Computed values

Formula, Space group, Functional, Centre of the most intense infrared absorption band [cm-1], Intensity of the strongest IR band [km/mol], sum of IR intensities [km/mol], Highest LO frequency of the IR-active modes [cm-1]
HfGe₂O₆, C2/c, DFT-r2SCAN, 672, 1348, 7150, 996
BaCu₂F₆, P2₁/m, r2SCAN and HSE06, 456, 341, 1756, 548
PbSnTe₂, R3m, r2SCAN+rVV10 and r2SCAN, 91, 738, 1256, 143
NbPtGa, F4̄3m, DFT-r2SCAN, 213, 908, 923, 240